Computed values

compound	space group	case	method	remark	result
LaAuSO$_{2}$	P2$_{1}$, #4	-	r2SCAN	-	average electronic part of the relative permittivity 5.570; directionally averaged long-wavelength refractive index 2.360
Fr$_{2}$AgBiBr$_{5}$Cl	I4mm, #107	-	GAM	-	average electronic part of the relative permittivity 4.455; directionally averaged long-wavelength refractive index 2.111
ZnCd4SSe4	Imm2	-	r2SCAN	doubtful	average electronic part of the relative permittivity 6.357; directionally averaged long-wavelength refractive index 2.521
Cs$_{4}$BeAs$_{2}$	R$\bar{3}$m, #166	-	PBEsol	doubtful	average electronic part of the relative permittivity 5.255; orientation-averaged phonon thermal conductivity at 300 K 0.524 W/(m K); κ$_{L}$ (⊥ c, 300 K) 0.537 W/(m K); lattice thermal conductivity in the c direction at 300 K 0.497 W/(m K); directionally averaged lattice thermal conductivity at 300 K without isotope scattering 0.524 W/(m K); directionally averaged long-wavelength refractive index 2.292
ordered Rb$_{0.5}$Na$_{0.5}$Br	P4/nmm, #129	-	PBEsol	-	average electronic part of the relative permittivity 2.585; directionally averaged long-wavelength refractive index 1.608; birefringence Δn (n$_{e}$ − n$_{o}$) -0.007
ordered Ga$_{0.8}$Al$_{0.2}$As	R3m, #160	-	PBEsol	doubtful	average electronic part of the relative permittivity 13.06; orientation-averaged phonon thermal conductivity at 300 K 29.24 W/(m K); κ$_{L}$ (⊥ c, 300 K) 32.45 W/(m K); lattice thermal conductivity in the c direction at 300 K 22.83 W/(m K); directionally averaged lattice thermal conductivity at 300 K without isotope scattering 29.68 W/(m K); directionally averaged long-wavelength refractive index 3.615
Rb$_{2}$Na$_{2}$HfTe$_{4}$	C222, #21	lattice parameters set to Cs$_{2}$Na$_{2}$HfTe$_{4}$ values	PBEsol	-	average electronic part of the relative permittivity 4.130; directionally averaged long-wavelength refractive index 2.032
CsVOBrCl$_{3}$	P1, #1	biaxially strained by +1% in the (100) plane	r2SCAN	doubtful	average electronic part of the relative permittivity 3.228; directionally averaged long-wavelength refractive index 1.797